Calculated properties

Task: estimate the HSE06 hybrid DFT result for lanthanum on the hafnium site (La_Hf) in monoclinic hafnium oxide (P21/c) (charge +2, spin 3/2, about C1 symmetry, nucleus: O with 3 Hf at 2.09 to 2.24 Å and 1 O at 2.31 Å, 5.25 Å from the atom with the most spin) (remark: a lower, rearranged state exists).
Answer: isotropic ¹⁷O hyperfine coupling a -18.0 MHz, axial ¹⁷O hyperfine coupling b (A∥ = a + 2b) -22.0 MHz, quadrupole coupling eQVzz/h of ¹⁷O -6.73 MHz, field-gradient asymmetry η 0.25, net spin on the atom (in its Voronoi cell) 0.413 electrons and net s spin on the atom (in its PAW sphere) 0.010 electrons

Q: What does HSE06 hybrid DFT give for an interstitial copper atom (Cu_i) in alpha-alumina (charge +2, spin 1/2, about Ci symmetry, nucleus: O with 4 Al at 1.91 to 2.07 Å and 1 Cu at 1.93 Å, 1.93 Å from the atom with the most spin, mean of 4 alike)?
A: The isotropic ¹⁷O hyperfine coupling a is -32.1 MHz, the axial ¹⁷O hyperfine coupling b (A∥ = a + 2b) is -14.2 MHz, the quadrupole coupling eQVzz/h of ¹⁷O is 2.36 MHz, the field-gradient asymmetry η is 0.63, the net spin on the atom (in its Voronoi cell) is 0.073 electrons and the net s spin on the atom (in its PAW sphere) is 0.004 electrons.